Computed values

- C2 Ca1 F6 O6 S2 [#148], 2D form, 1 layer: mBEEF EA 1.37 eV
- N3 Sr2 V1 [#15], (001) surface plane, 12.2 Å film: DFT (PBEsol) EA 2.29 eV
- In3Al2N3P2 [Cm], (010) surface, 5.4 Å film: HSE06 hybrid DFT EA 4.08 eV
- Ac1 Na1 Te2 [#166], (11-20) surface plane, 9.4 Å film: N12-SX EA 2.27 eV
- tin monosulfide (SnS) [#129], (001) surface plane, 11.5 Å film: DFT-LDA EA 3.62 eV [experiment: SnS (Pnma): electron affinity = 3.65 eV (single crystal, 300 K, XPS and IPES)]
- Cl5 Cs1 Pb2 [#71], (100) surface plane, 10.8 Å film: r2SCAN meta-GGA EA 2.80 eV
- Cu1 Te3 Ti1 Tl1 [#11], (010) surface plane, 3.9 Å film: HSEsol (remark: doubtful: this k-mesh is coarse for a metal) EA 4.13 eV
- Ga5 P2 Sb3 [#160], (11-20) surface plane, 8.3 Å film: DFT (PBEsol) EA 4.09 eV
- Ba1 N1 O1 Y1 [#29], (100) surface plane, 10.7 Å film: r2SCAN+rVV10 EA 1.38 eV
- As1 Pd1 Sr1 [#194], (11-20) surface plane, 4.2 Å film: HISS (remark: doubtful) EA 4.13 eV
- C1 Ge3 Si2 [#156], (11-20) surface plane, 3.7 Å film: DFT (PBEsol) EA 4.36 eV
- WMoS2Te2, As substituting for S (next to 1 Mo and 2 W) in a sheet, 1 in 12: HISS (remark: doubtful: the run may have ended in a false, metastable or unconverged electronic or spin state) EA 4.40 eV
- F6 Ni1 Pd1 [#148], (11-20) surface plane, 12.3 Å film: r2SCAN+rVV10 EA 7.67 eV
- K1 La1 S1 Se1 [#160], (11-20) surface plane, 6.5 Å film: HSE06 hybrid DFT EA 2.05 eV
- rock-salt zinc oxide [#225], (110) surface plane, 6.0 Å film: DFT (PBEsol) EA 5.24 eV [experiment: ZnO (wurtzite, P63mc): electron affinity = 4.35 eV]
- bismuth selenobromide (BiSeBr) [#186], 2D form, 4 layers: HSE12 (remark: doubtful) EA 5.82 eV
- As1 P1 [#166], 2D form, 1 layer: HSEsol (remark: doubtful: this k-mesh is coarse for a metal) EA 3.62 eV
- V2SiN2S2 [P-6m2], (11-20) surface, 7.5 Å film: r2SCAN meta-GGA EA 5.49 eV
- Hf2 S5 Se1 Ti1 [#8], 2D form, 2 layers: DFT-LDA EA 5.80 eV
- Mg4 Se1 Te3 [#160], (11-20) surface plane, 11.2 Å film: DFT (PBEsol) EA 3.47 eV
- Br1 H1 I1 Y1 [#186], 2D form, 2 layers: r2SCAN+D3(BJ) (remark: doubtful) EA 2.56 eV
- Mo1 Se1 Te1 [#186], 2D form, 2 layers: sX-LDA (remark: doubtful) EA 5.19 eV
- Pt1 S9 Se1 Sn4 [#8], 2D form, 2 layers: HISS (remark: doubtful) EA 4.89 eV
- Ca2MgAsSb [Cmc21], (100) surface, 6.6 Å film: MS0 EA 3.29 eV
- Mn1 N3 Zn2 [#36], (100) surface plane, 4.7 Å film: HSE03 (remark: not the ground state; doubtful: this k-mesh is coarse for a metal) EA 3.98 eV
- Bi1 F1 S1 [#186], (11-20) surface plane, 4.0 Å film: N12 EA 3.08 eV
- orthorhombic magnesium tin nitride, (100) surface plane, 5.9 Å film: DFT-LDA EA 4.33 eV
- Ag1 H1 S1 [#40], (110) surface plane, 4.3 Å film: DFT (PBEsol) EA 2.78 eV
- Cd1 Mg2 Se5 Zn2 [#119], (100) surface plane, 6.2 Å film: PBEsol+D3 EA 3.55 eV
- Cd3 Mg1 S3 Se1 [#8], (010) surface plane, 4.1 Å film: r2SCAN meta-GGA EA 3.57 eV
- HgZn4S3Te2 [R3m], (11-20) surface, 8.1 Å film: PBEsol+D3(BJ) EA 3.71 eV
- Ge1 Si1 Sn1 [#74], (010) surface plane, 8.4 Å film, hydrogen-capped: DFT (PBEsol) EA 3.77 eV